DFT results

At the r2SCAN+rVV10 level, BiCrBPTe6 (P-1) shows a calculated density of 6.08 g/cc, an energy relative to the most stable decomposition products of 100 meV atom⁻¹ and a cohesive energy of 3.30 eV atom⁻¹.
At the r2SCAN+rVV10 level, Ni2Sb2Te5 (R-3m) shows a heat of formation of -0.1 eV atom⁻¹.
At the r2SCAN+rVV10 level, ZnAl2TiS6 (Cm) (no spin) shows a calculated E_g^dir of 0.54 eV.
According to r2SCAN+rVV10, La2BiS5 (Pbam) has an energy relative to the most stable decomposition products of 51 meV atom⁻¹ and a total DOS at the Fermi energy of 0.41 per eV per atom.
At the r2SCAN+rVV10 level, LiGdHfO4 (Pnnm) shows a heat of formation of -3.5 eV atom⁻¹.
At the r2SCAN+rVV10 level, VTe (P63/mmc) shows a calculated density of 6.49 g/cc, an energy relative to the most stable decomposition products of 64 meV atom⁻¹ and a cohesive energy of 4.29 eV atom⁻¹.
According to r²SCAN, AlVO4 (aluminum vanadate) (I-4) has a mean atomic volume of 20 Å³ per atom.
At the r2SCAN+rVV10 level, a (102) slab of ZrNbFe4Sn2 (P4/mmm) shows a γ_surf of 2.0 J m-2.
At the r²SCAN level, K3OsTa2O6(BO3)2 (Ima2) shows a largest atom-resolved magnetic moment of 1.21 Bohr magnetons, a magnetisation μ_0M of 0.00 T and an energy change from FM to the most stable non-FM ordering of -88 meV per magnetic atom.
At the r²SCAN level, Zn3TiO5 (Pmn21) shows a calculated E_g^dir of 2.17 eV.
According to r2SCAN+rVV10, Li3In3Sn5 (P-42m) has a calculated density of 5.37 g/cc, an energy relative to the most stable decomposition products of 27 meV atom⁻¹, a cohesive energy of 2.93 eV atom⁻¹ and a total DOS at the Fermi energy of 0.06 per eV per atom.
At the r²SCAN level, a (110) slab of Hf5Zn4 (I4/mmm) shows an electron work function of 4.3 eV.
At the PBEsol+DMFT at 600 K with a fixed double counting level, thiospinel copper thiochromite (double counting: fixed, kelvin: 600) shows a minimum of the magnetic-ion character at the VBM and at the CBM (DMFT, 0 if gapless or if the gap is set by a wide band) of 0.00 %.
At the r²SCAN level, the (221) surface of Mn2FeRu (P4/mmm) shows a γ_surf of 2.2 J m-2.
At the r²SCAN level, Ni2NbSi (I4/mmm) shows a calculated density of 7.58 g/cc, an energy relative to the most stable decomposition products of 237 meV atom⁻¹, a cohesive energy of 5.50 eV atom⁻¹ and a total DOS at the Fermi energy of 0.59 per eV per atom.
According to r2SCAN+U+rVV10, CuO (cupric oxide) (I41/acd) has a heat of formation of -0.8 eV atom⁻¹. In the lab, CuO (tenorite, C2/c) shows a formation enthalpy of -157.3 kJ/mol (298 K).
According to r²SCAN, Fe8NiPt7 (P4/mmm) has a heat of formation of -0.3 eV atom⁻¹.
At the r2SCAN+rVV10 level, Be2TeSe (Pna21) shows a heat of formation of -0.7 eV atom⁻¹.
According to r²SCAN, Co2Ni3In (P-3m1) has a calculated density of 8.90 g/cc, an energy relative to the most stable decomposition products of 67 meV atom⁻¹, a cohesive energy of 4.32 eV atom⁻¹ and a total DOS at the Fermi energy of 0.71 per eV per atom.
At the r²SCAN level, a (116) slab of chalcopyrite zinc germanium phosphide (I-42d) shows a γ_surf of 1.0 J m-2.
According to r²SCAN, AuGaZrO4 (P31m) has a heat of formation of -2.3 eV atom⁻¹.
At the r²SCAN level, Ni3IrSb8 (P2/m) shows a modulus of rigidity of 51 GPa and a modulus of elasticity of 132 GPa.
According to r2SCAN+rVV10, AlWO5 (Pmm2) (remark: the magnetic order is undecided) has a largest atom-resolved magnetic moment of 0.55 Bohr magnetons, a magnetisation μ_0M of 0.07 T and an energy change from FM to the most stable non-FM ordering of 0.0 meV per magnetic atom.
According to PBEsol+DMFT at 600 K with a fixed double counting, paramagnetic, CoRhSi (Cmcm) (double counting: fixed, bands: pbesol, kelvin: 600) has a band gap of the paramagnetic state from DMFT of 0.0 eV, a m*/m_band (DMFT) of 1.90, a Sommerfeld parameter γ per f.u. in dynamical mean-field theory (DMFT) of 13.4 mJ/(mol K²), a largest PM-state long-lived site magnetic moment along one axis calculated with DMFT of 0.50 Bohr magnetons and a largest equal-time local moment along one axis in DMFT of 1.46 Bohr magnetons.
At the r²SCAN level, LiVN2 (Pna21) shows a magnetic moment per atom of 0.0 Bohr magnetons per atom.
At the r2SCAN+U level, Mn2FeRe2F15 (Cc) shows a weak magnetisation μ0M of 36.7 mT.
According to r²SCAN, RbAgFeF6 (Imma) has a largest atom-resolved magnetic moment of 3.89 Bohr magnetons, a magnetisation μ_0M of 0.00 T and an energy change from FM to the most stable non-FM ordering of -139 meV per magnetic atom.
At the r²SCAN level, Ba3Ge4O6 (P-1) shows a calculated density of 5.36 g/cc and a cohesive energy of 5.06 eV atom⁻¹.
According to r²SCAN, Hf7Si (P-6m2) has a calculated energy band gap of 0.0 eV.
According to r2SCAN+U, LuCuO3 (R3c) has a modulus of rigidity of 66 GPa and a modulus of elasticity of 172 GPa.
At the r²SCAN level, SrW2O7 (P-1) shows a calculated density of 6.51 g/cc, an energy relative to the most stable decomposition products of 30 meV atom⁻¹ and a cohesive energy of 6.39 eV atom⁻¹.
At the HSE level, ScBePS (P3m1) shows a calculated E_g^dir of 2.41 eV.